Calculated properties

Crystal & System & Method & Remark & Result \\
\hline
amorphous Ga-Zn oxide (Ga:Zn = 2:1) & O atom (bonded to 3 Ga; 3.97 Å from the defect) at an O vacancy (charge 0; the missing O was bonded to 2 Ga and 1 Zn; nearest metals Ga at 1.4 Å, Zn at 1.7 Å, Ga at 1.8 Å, Zn at 3.3 Å and Ga at 3.5 Å) & HSE06 on r2SCAN geometries & such values missed their lab check; a learned potential made the glass & C_Q (e²qQ/h) of ¹⁷O 5.31 MHz \\
In-Ga-Zn oxide (amorphous, 1:2:1 metal atomic ratio) & O atom (bonded to 2 Ga and 2 Zn; to 2 Ga and 1 Zn without the defect; 3.66 Å from the defect) at an O vacancy holding one H (charge -1; as H on metal; the missing O was bonded to 1 In and 2 Ga; nearest metals Ga at 1.7 Å, Ga at 2.1 Å, Ga at 2.5 Å, In at 3.2 Å and In at 3.4 Å) & r²SCAN & such values missed their lab check; a learned potential made the glass; metals trap two of the electrons, and in HSE06 such forms are almost never as stable as charge +1; includes a lasting rearrangement of the glass & C_Q (e²qQ/h) of ¹⁷O 2.45 MHz; EFG asymmetry parameter η 0.66 \\
Ga-Zn-O in the amorphous phase (Ga:Zn at. ratio 1:2) & O atom (bonded to 3 Zn at 1.88 to 1.93 Å), no defects, quench #4 & r²SCAN & such values missed their lab check; a learned potential made the glass & C_Q (e²qQ/h) of ¹⁷O 5.09 MHz; EFG asymmetry parameter η 0.73 \\
In-Ga-Zn oxide (amorphous, 1:4:1 metal atomic ratio) & O atom (bonded to 1 In and 2 Ga; 2.32 Å from the defect) at interstitial H (charge +1; as a hydroxyl; nearest metals Ga at 2.3 Å, Ga at 2.6 Å, In at 2.7 Å, Zn at 3.0 Å and Ga at 3.2 Å) & LAK on r2SCAN geometries & such values missed their lab check; a learned potential made the glass; the sign means little, as η is near 1 & C_Q (e²qQ/h) of ¹⁷O -4.53 MHz \\
Ga-Zn-O in the amorphous phase (Ga:Zn at. ratio 5:1) & O atom (neighbours Ga at 1.86 Å (which has 3 O), Ga at 1.91 Å (5 O), Ga at 1.96 Å (5 O); 2.92 Å from the defect) at interstitial H (charge -1; as H on metal; nearest metals Ga at 1.5 Å, Ga at 2.5 Å, Ga at 2.8 Å, Ga at 2.9 Å and Ga at 2.9 Å) & LAK on r2SCAN geometries & such values missed their lab check; a learned potential made the glass; usually not the lowest form at this charge; includes a lasting rearrangement of the glass; the sign means little, as η is near 1 & C_Q (e²qQ/h) of ¹⁷O -3.93 MHz; EFG asymmetry parameter η 0.94 \\
In-Ga-O in the amorphous phase (In:Ga at. ratio 1:2) & O atom (bonded to 2 In and 1 Ga; to 2 In and 2 Ga without the defect; 3.98 Å from the defect) at interstitial H (charge -1; as a hydroxyl; nearest metals Ga at 2.4 Å, Ga at 2.5 Å, Ga at 2.6 Å, Ga at 2.6 Å and In at 2.8 Å) & r²SCAN & such values missed their lab check; a learned potential made the glass; metals trap two of the electrons, and in HSE06 such forms are almost never as stable as charge +1; includes a lasting rearrangement of the glass; the sign means little, as η is near 1 & C_Q (e²qQ/h) of ¹⁷O -3.71 MHz; EFG asymmetry parameter η 0.99 \\
Ga-Zn-O in the amorphous phase (Ga:Zn at. ratio 1:5) & O atom (bonded to 4 Zn; 3.86 Å from the defect) at interstitial H (charge -1; as a hydroxyl; nearest metals Zn at 2.5 Å, Zn at 2.5 Å, Zn at 2.8 Å, Zn at 2.9 Å and Ga at 3.0 Å) & HSE06 on r2SCAN geometries & such values missed their lab check; a learned potential made the glass; metals trap two of the electrons, and in HSE06 such forms are almost never as stable as charge +1; includes a lasting rearrangement of the glass & C_Q (e²qQ/h) of ¹⁷O 3.21 MHz \\
In-Zn-O in the amorphous phase (In:Zn at. ratio 1:2) & O atom (bonded to 1 In and 3 Zn at 1.99 to 2.11 Å), no defects, quench #4 & r²SCAN & such values missed their lab check; a learned potential made the glass; the sign means little, as η is near 1 & C_Q (e²qQ/h) of ¹⁷O 2.65 MHz; EFG asymmetry parameter η 0.99 \\
In-Zn-O in the amorphous phase (In:Zn at. ratio 2:1) & O atom (bonded to 2 In and 1 Zn; 3.10 Å from the defect) at two interstitial H from a split H2 (charge 0; as one H on metal and a hydroxyl; the metals nearest to either H are Zn at 1.8 Å, In at 2.0 Å, Zn at 2.5 Å, In at 2.6 Å and In at 2.6 Å) & LAK on r2SCAN geometries & such values missed their lab check; a learned potential made the glass & C_Q (e²qQ/h) of ¹⁷O 4.71 MHz \\
In-Ga-Zn oxide (amorphous, 4:1:1 metal atomic ratio) & O atom (bonded to 1 In and 2 Zn; 2.51 Å from the defect) at interstitial H (charge -1; as H on metal; nearest metals Zn at 1.8 Å, In at 1.8 Å, Zn at 3.2 Å, Ga at 3.4 Å and Ga at 3.7 Å) & LAK on r2SCAN geometries & such values missed their lab check; a learned potential made the glass; usually not the lowest form at this charge; includes a lasting rearrangement of the glass & C_Q (e²qQ/h) of ¹⁷O 4.48 MHz \\
In-Zn-O in the amorphous phase (In:Zn at. ratio 1:5) & O atom (bonded to 2 In and 2 Zn; 2.86 Å from the defect) at an O vacancy (charge +2; the missing O was bonded to 4 Zn; nearest metals Zn at 2.2 Å, Zn at 2.2 Å, Zn at 2.3 Å, Zn at 2.6 Å and In at 2.9 Å) & r²SCAN & such values missed their lab check; a learned potential made the glass & C_Q (e²qQ/h) of ¹⁷O 3.92 MHz; EFG asymmetry parameter η 0.64 \\
In-Ga-Zn oxide (amorphous, 2:3:1 metal atomic ratio) & O atom (bonded to 1 In and 2 Ga; 3.72 Å from the defect) at interstitial H (charge -1; as H on metal; nearest metals Ga at 1.5 Å, Ga at 2.5 Å, Ga at 2.7 Å, In at 2.9 Å and In at 3.2 Å) & r²SCAN & such values missed their lab check; a learned potential made the glass; usually not the lowest form at this charge & C_Q (e²qQ/h) of ¹⁷O 5.69 MHz; EFG asymmetry parameter η 0.44 \\
In-Ga-O in the amorphous phase (In:Ga at. ratio 1:1) & O atom (bonded to 2 In and 2 Ga at 2.01 to 2.11 Å), no defects, quench #6 & HSE06 on r2SCAN geometries & such values missed their lab check; a learned potential made the glass & C_Q (e²qQ/h) of ¹⁷O 2.35 MHz \\
amorphous In-Ga oxide (In:Ga = 3:1) & O atom (bonded to 2 In and 2 Ga at 1.96 to 2.20 Å), defect-free, quenched sample 8 & HSE06 on r2SCAN geometries & such values missed their lab check; a learned potential made the glass & C_Q (e²qQ/h) of ¹⁷O 2.72 MHz \\
amorphous In2O3 & O atom (bonded to 3 In; 3.96 Å from the defect) at interstitial H (charge -1; as H on metal; nearest metals In at 1.9 Å, In at 2.0 Å, In at 2.9 Å, In at 3.3 Å and In at 3.4 Å) & LAK on r2SCAN geometries & such values missed their lab check; a learned potential made the glass; the structure isn't a minimum in HSE06; usually not the lowest form at this charge & C_Q (e²qQ/h) of ¹⁷O 3.96 MHz \\
In-Ga-O in the amorphous phase (In:Ga at. ratio 2:1) & O atom (bonded to 1 In and 3 Ga; to 3 Ga without the defect; 2.60 Å from the defect) at interstitial H (charge -1; as H on metal; nearest metals In at 1.9 Å, In at 1.9 Å, Ga at 2.3 Å, In at 3.2 Å and Ga at 3.3 Å) & LAK on r2SCAN geometries & such values missed their lab check; a learned potential made the glass; usually not the lowest form at this charge & C_Q (e²qQ/h) of ¹⁷O 3.29 MHz \\
amorphous Ga2O3 & O atom (bonded to 3 Ga; 2.86 Å from the defect) at an O vacancy with one H 2.3 Å away (charge -1; as H on metal; the missing O was bonded to 3 Ga; the metals nearest to the vacant site are Ga at 1.0 Å, Ga at 1.7 Å, Ga at 3.0 Å, Ga at 3.5 Å and Ga at 3.6 Å) & r²SCAN & such values missed their lab check; a learned potential made the glass; metals trap two of the electrons; includes a lasting rearrangement of the glass & C_Q (e²qQ/h) of ¹⁷O 5.24 MHz; EFG asymmetry parameter η 0.37 \\
amorphous In-Ga-Zn oxide (In:Ga:Zn = 3:2:1) & O atom (bonded to 2 In and 1 Ga; 1.63 Å from the defect) at interstitial H (charge +1; as a hydroxyl; nearest metals In at 2.6 Å, In at 2.6 Å, Ga at 2.6 Å, Ga at 2.7 Å and In at 3.0 Å) & r²SCAN & such values missed their lab check; a learned potential made the glass & C_Q (e²qQ/h) of ¹⁷O 3.03 MHz; EFG asymmetry parameter η 0.30 \\
In-Zn-O in the amorphous phase (In:Zn at. ratio 5:1) & O atom (bonded to 2 In and 2 Zn; 3.13 Å from the defect) at interstitial H (charge -1; as H on metal; nearest metals Zn at 1.7 Å, In at 1.9 Å, In at 2.3 Å, In at 3.1 Å and In at 3.4 Å) & HSE06 on r2SCAN geometries & such values missed their lab check; a learned potential made the glass; usually not the lowest form at this charge & C_Q (e²qQ/h) of ¹⁷O -3.40 MHz \\
In-Ga-Zn oxide (amorphous, 10:1:1 metal atomic ratio) & O atom (bonded to 3 In at 2.06 to 2.15 Å), no defects, quench #5 & r²SCAN & such values missed their lab check; a learned potential made the glass & C_Q (e²qQ/h) of ¹⁷O 5.39 MHz; EFG asymmetry parameter η 0.22 \\
In-Ga-O in the amorphous phase (In:Ga at. ratio 1:5) & O atom (bonded to 3 Ga; 2.37 Å from the defect) at an O vacancy with one H 4.1 Å away (charge +1; as H on metal; the missing O was bonded to 3 Ga; the metals nearest to the vacant site are Ga at 2.2 Å, Ga at 2.6 Å, Ga at 2.9 Å, Ga at 3.1 Å and Ga at 3.1 Å) & LAK on r2SCAN geometries & such values missed their lab check; a learned potential made the glass & C_Q (e²qQ/h) of ¹⁷O 4.70 MHz \\
a-InGaZnO$_{4}$ model prepared by cooling at 3 K/ps & O atom (neighbours Ga at 1.84 Å (which has 4 O), In at 2.16 Å (4 O), In at 2.19 Å (6 O), In at 2.44 Å (6 O); 2.66 Å from the defect) at an O vacancy (charge +2; the missing O was bonded to 2 In, 1 Ga and 1 Zn; nearest metals Zn at 2.3 Å, Ga at 2.3 Å, In at 2.4 Å, In at 2.4 Å and Zn at 3.7 Å) & HSE06 on r2SCAN geometries & such values missed their lab check; a learned potential made the glass & C_Q (e²qQ/h) of ¹⁷O -3.07 MHz; EFG asymmetry parameter η 0.14 \\
amorphous In-Zn oxide (In:Zn = 1:3) & O atom (bonded to 2 In and 1 Zn; 3.91 Å from the defect) at interstitial H (charge -1; as a hydroxyl; nearest metals Zn at 2.5 Å, In at 2.5 Å, Zn at 2.6 Å, In at 2.7 Å and Zn at 2.7 Å) & HSE06 on r2SCAN geometries & such values missed their lab check; a learned potential made the glass; it may ionize in a larger cell; metals trap two of the electrons, and in HSE06 such forms are almost never as stable as charge +1 & C_Q (e²qQ/h) of ¹⁷O 5.27 MHz \\
In-Ga-Zn oxide (amorphous, 5:1:3 metal atomic ratio) & O atom (bonded to 4 In at 2.18 to 2.30 Å), no defects, quench #5 & HSE06 on r2SCAN geometries & such values missed their lab check; a learned potential made the glass & C_Q (e²qQ/h) of ¹⁷O 1.37 MHz \\
In-Ga-Zn oxide (amorphous, 3:1:1 metal atomic ratio) & O atom (bonded to 3 In; 2.84 Å from the defect) at an O vacancy (charge 0; the missing O was bonded to 4 In; nearest metals In at 1.9 Å, In at 2.3 Å, In at 2.6 Å, In at 2.6 Å and In at 2.8 Å) & HSE06 on r2SCAN geometries & such values missed their lab check; a learned potential made the glass; it may ionize in a larger cell & C_Q (e²qQ/h) of ¹⁷O 6.01 MHz \\
In-Ga-Zn oxide (amorphous, 1:3:2 metal atomic ratio) & O atom (bonded to 2 Ga and 1 Zn at 1.83 to 1.92 Å) (the lower in coupling of 2 such), no defects, quench #8 & HSE06 on r2SCAN geometries & such values missed their lab check; a learned potential made the glass & C_Q (e²qQ/h) of ¹⁷O 5.67 MHz \\
In-Ga-Zn oxide (amorphous, 1:3:6 metal atomic ratio) & O atom (bonded to 1 In and 3 Zn; 2.75 Å from the defect) at an O vacancy (charge 0; the missing O was bonded to 1 Ga and 3 Zn; nearest metals Ga at 1.6 Å, Zn at 1.6 Å, Zn at 2.1 Å, Zn at 2.4 Å and Ga at 3.4 Å) & r²SCAN & such values missed their lab check; a learned potential made the glass & C_Q (e²qQ/h) of ¹⁷O 2.83 MHz; EFG asymmetry parameter η 0.62 \\
In-Ga-Zn oxide (amorphous, 5:1:6 metal atomic ratio) & O atom (bonded to 3 In and 1 Zn; 3.26 Å from the defect) at an O vacancy (charge 0; the missing O was bonded to 3 In and 1 Zn; nearest metals Zn at 1.6 Å, In at 2.1 Å, In at 2.3 Å, In at 2.8 Å and In at 2.9 Å) & r²SCAN & such values missed their lab check; a learned potential made the glass & C_Q (e²qQ/h) of ¹⁷O -1.80 MHz; EFG asymmetry parameter η 0.47 \\
Ga-Zn-O in the amorphous phase (Ga:Zn at. ratio 1:1) & O atom (bonded to 1 Ga and 3 Zn; to 4 Zn without the defect; 3.03 Å from the defect) at an O vacancy (charge +2; the missing O was bonded to 2 Ga and 1 Zn; nearest metals Zn at 2.5 Å, Ga at 2.9 Å, Ga at 2.9 Å, Zn at 2.9 Å and Ga at 3.1 Å) & HSE06 on r2SCAN geometries & such values missed their lab check; a learned potential made the glass; includes a lasting rearrangement of the glass & C_Q (e²qQ/h) of ¹⁷O 3.41 MHz \\